First-principles data

According to r²SCAN, the (0001) surface of CaGa2Si2 (P-3m1) has a work function of 4.8 eV.